Computed values

Crystal  Symmetry  Case  Theory  Remark  Result
beta-Ga2O3  C2/m  N on O's site next to a vacancy of O, charge 0, spin 1/2, on the O site with 3 Ga at a mean 1.91 Å and the O site with 4 Ga at a mean 2.01 Å, about Cs symmetry, nucleus: O with 3 Ga at 1.84 to 1.96 Å, 3.52 Å from the atom with the most spin, mean of 2 alike  HSE06  this charge is never the stable one  isotropic part of the ¹⁷O hyperfine tensor -12.3 MHz; uniaxial hyperfine constant b of the oxygen-17 nucleus (A∥ = a + 2b) -1.77 MHz; CQ(¹⁷O) 5.92 MHz; η_EFG 0.32; local spin population from Voronoi analysis 0.015 electrons; local s-channel spin population (PAW-sphere projection) 0.001 electrons
α-quartz silicon(IV) oxide  -  missing Si atom paired with substitutional F on the O site (v_Si–F_O), charge 0, spin 1/2, about C1 symmetry, nucleus: O with 1 Si at 1.65 Å, with the most spin  HSE06  -  isotropic part of the ¹⁷O hyperfine tensor -38.2 MHz; uniaxial hyperfine constant b of the oxygen-17 nucleus (A∥ = a + 2b) -135 MHz; CQ(¹⁷O) -15.7 MHz; η_EFG 0.47; local spin population from Voronoi analysis 0.924 electrons; local s-channel spin population (PAW-sphere projection) 0.012 electrons
wurtzite ZnO  P63mc  vacancy of Zn, charge +1, spin 3/2, about C3v symmetry, nucleus: O with 4 Zn at 1.95 to 1.98 Å, 3.04 Å from the atom with the most spin, mean of 6 alike  HSE06  -  isotropic part of the ¹⁷O hyperfine tensor -1.12 MHz; uniaxial hyperfine constant b of the oxygen-17 nucleus (A∥ = a + 2b) -1.90 MHz; CQ(¹⁷O) -0.62 MHz; η_EFG 0.35; local spin population from Voronoi analysis 0.030 electrons; local s-channel spin population (PAW-sphere projection) 0.001 electrons
monoclinic ZrO2  P21/c  N on O's site, charge 0, spin 1/2, on the O site with 3 Zr at a mean 2.09 Å, about C1 symmetry, nucleus: O with 3 Zr at 2.05 to 2.16 Å, 2.83 Å from the atom with the most spin  r²SCAN on HSE06 geometries  this charge is never the stable one; in a test radical the isotropic part was over 25% off the all-electron value  isotropic part of the ¹⁷O hyperfine tensor -10.1 MHz; uniaxial hyperfine constant b of the oxygen-17 nucleus (A∥ = a + 2b) -5.78 MHz
monoclinic hafnium(IV) oxide  P21/c  substitutional Cu on the Hf site (Cu_Hf), charge -2, spin 1/2, about C1 symmetry, nucleus: O with 1 Cu at 1.96 Å and 3 Hf at 2.12 to 2.23 Å, 1.96 Å from the atom with the most spin  r²SCAN on HSE06 geometries  in a test radical the isotropic part was over 25% off the all-electron value  isotropic part of the ¹⁷O hyperfine tensor -35.9 MHz; uniaxial hyperfine constant b of the oxygen-17 nucleus (A∥ = a + 2b) -10.3 MHz
alpha-aluminum(III) oxide  -  substitutional Zn on the Al site (Zn_Al), charge 0, spin 1/2, about C1 symmetry, nucleus: O with 3 Al at 1.85 to 1.96 Å and 1 Zn at 1.92 Å, 3.94 Å from the atom with the most spin  r²SCAN on HSE06 geometries  in a test radical the isotropic part was over 25% off the all-electron value  isotropic part of the ¹⁷O hyperfine tensor -34.6 MHz; uniaxial hyperfine constant b of the oxygen-17 nucleus (A∥ = a + 2b) -29.2 MHz
hafnium(IV) silicate  I41/amd  substitutional B on the Si site (B_Si), charge 0, spin 1/2, about Cs symmetry, nucleus: O with 1 B at 1.63 Å and 2 Hf at 2.30 to 2.37 Å, with the most spin  DD-PBE0 on HSE06 geometries  -  isotropic part of the ¹⁷O hyperfine tensor -55.4 MHz; uniaxial hyperfine constant b of the oxygen-17 nucleus (A∥ = a + 2b) -130 MHz; CQ(¹⁷O) -13.8 MHz; local spin population from Voronoi analysis 0.873 electrons
ordered Hf0.5Zr0.5O2  Pc  missing Zr atom (v_Zr), polar orthorhombic phase, Hf and Zr in alternate (001) planes, charge -1, spin 1/2, about C1 symmetry, nucleus: O with 2 Hf at 2.15 to 2.22 Å and 2 Zr at 2.16 to 2.32 Å, 2.48 Å from the atom with the most spin  r²SCAN on HSE06 geometries  the state is in doubt; in a test radical the isotropic part was over 25% off the all-electron value  isotropic part of the ¹⁷O hyperfine tensor -2.91 MHz; uniaxial hyperfine constant b of the oxygen-17 nucleus (A∥ = a + 2b) -4.90 MHz
InGaZnO4  P2/m  Zn on Ga's site, Ga and Zn ordered in rows, charge 0, spin 1/2, about Cs symmetry, nucleus: O with 1 Ga at 1.94 Å and 2 Zn at 2.07 Å, with the most spin  DD-PBE0 on HSE06 geometries  -  isotropic part of the ¹⁷O hyperfine tensor -52.1 MHz; uniaxial hyperfine constant b of the oxygen-17 nucleus (A∥ = a + 2b) -120 MHz; CQ(¹⁷O) -12.3 MHz; local spin population from Voronoi analysis 0.785 electrons
c-diindium trioxide  -  O self-interstitial paired with substitutional Ti on the In site (O_i–Ti_In), charge 0, spin 1/2, on the In site with 6 O at a mean 2.19 Å, about C1 symmetry, nucleus: O with 1 Ti at 1.95 Å, 1 O at 2.04 Å and 2 In at 2.12 to 2.23 Å, 2.04 Å from the atom with the most spin  r²SCAN on HSE06 geometries  this charge is never the stable one; in a test radical the isotropic part was over 25% off the all-electron value  isotropic part of the ¹⁷O hyperfine tensor -92.7 MHz; uniaxial hyperfine constant b of the oxygen-17 nucleus (A∥ = a + 2b) -72.7 MHz
MgO  Fm-3m  vacancy of Mg, charge +1, spin 3/2, about C2v symmetry, nucleus: O with 6 Mg at 2.07 to 2.14 Å, 2.94 Å from the atom with the most spin, mean of 8 alike  HSE06  HSE06, which gave the structure, may spread the hole too far  isotropic part of the ¹⁷O hyperfine tensor -0.67 MHz; uniaxial hyperfine constant b of the oxygen-17 nucleus (A∥ = a + 2b) -1.74 MHz; CQ(¹⁷O) -0.70 MHz; η_EFG 0.58; local spin population from Voronoi analysis 0.028 electrons; local s-channel spin population (PAW-sphere projection) 0.001 electrons
rutile titanium(IV) oxide  P42/mnm  H in an interstitial position paired with H in an interstitial position (H_i–H_i), charge +1, spin 1/2, about C1 symmetry, nucleus: O with 3 Ti at 1.89 to 2.04 Å, 2.04 Å from the atom with the most spin  r²SCAN on HSE06 geometries  this charge is never the stable one; in a test radical the isotropic part was over 25% off the all-electron value  isotropic part of the ¹⁷O hyperfine tensor 3.54 MHz; uniaxial hyperfine constant b of the oxygen-17 nucleus (A∥ = a + 2b) -1.67 MHz